Simulation summary

Task: estimate the r2SCAN result for CdRb2CsF5 (Immm, orthorhombic).
Answer: energy of formation -2.79 eV/atom

Q: What does r2SCAN give for AgLiS4O14 (P-1, triclinic)?
A: The energy of formation is -1.24 eV/atom.

Q: What does r²SCAN+rVV10 give for C10H11BrN3O3Re (P-1, triclinic)?
A: The energy of formation is -0.31 eV/atom.

Task: estimate the r²SCAN+rVV10 result for Gd2H2I3Cl (P3m1, trigonal).
Answer: energy of formation -1.55 eV/atom

Q: What does r2SCAN give for ScW2Tc3 (P4/mmm)?
A: The energy of formation is -0.20 eV/atom.

Task: estimate the r2SCAN result for Ni3B (I-4).
Answer: energy of formation -0.20 eV/atom
As measured, Ni3B (orthorhombic, Pnma) has a formation enthalpy of -88.9 kJ/mol (298 K).

Task: estimate the r²SCAN+rVV10 result for TaCl4F (I-4, tetragonal).
Answer: energy of formation -2.03 eV/atom

Q: What does r2SCAN give for Au6CrMg (P4/mmm, tetragonal)?
A: The energy of formation is -0.22 eV/atom.

Task: estimate the r2SCAN result for Hg4NaRb (P6/mmm, hexagonal).
Answer: energy of formation -0.28 eV/atom

Task: estimate the r2SCAN result for Co12LaB6 (R-3m, rhombohedral).
Answer: energy of formation -0.24 eV/atom

Task: estimate the r2SCAN result for Hf8C4N (R-3m, rhombohedral).
Answer: energy of formation -0.98 eV/atom

Q: What does r2SCAN give for La3Al3Sn2 (Cmcm)?
A: The energy of formation is -0.62 eV/atom.

Q: What does r2SCAN give for AlPtY2 (P2_1/m, monoclinic)?
A: The energy of formation is -0.90 eV/atom.

Task: estimate the r2SCAN result for AuLaCa2 (Pnma, orthorhombic).
Answer: energy of formation -0.45 eV/atom

Task: estimate the r2SCAN result for TiNi12Al3 (P4/mmm).
Answer: energy of formation -0.44 eV/atom

Task: estimate the r²SCAN+rVV10 result for Hf3Cu2Tl2Se8 (C2/m, monoclinic).
Answer: energy of formation -1.11 eV/atom

Q: What does r2SCAN give for Sn2Rh2Mg (P4/mbm, tetragonal)?
A: The energy of formation is -0.45 eV/atom.

Q: What does r²SCAN+U give for UGaRbBr6 (P-31c, trigonal)?
A: The energy of formation is -1.49 eV/atom.

Q: What does r2SCAN give for Au5Ca2Si2 (P4/mmm, tetragonal)?
A: The energy of formation is -0.54 eV/atom.

Q: What does r2SCAN give for Li2CrPaSe4 (P2/m)?
A: The energy of formation is -1.32 eV/atom.

Task: estimate the r2SCAN result for Zn2Au6Ag (C2/m, monoclinic).
Answer: energy of formation -0.12 eV/atom

Q: What does r2SCAN give for PdCu2Ga8 (C2/m)?
A: The energy of formation is -0.08 eV/atom.

Task: estimate the r2SCAN result for Mo4W2NbTa2 (C2/m, monoclinic).
Answer: energy of formation -0.14 eV/atom

Q: What does r²SCAN+U give for MoPb2CsF8 (P-1, triclinic)?
A: The energy of formation is -2.68 eV/atom.